{"compound": "boron nitride", "space_group": "P-6m2, No. 187", "system": "2D form, 2 ML", "method": "HSE06@PBE", "remark": "doubtful", "ionization potential [eV]": 6.66}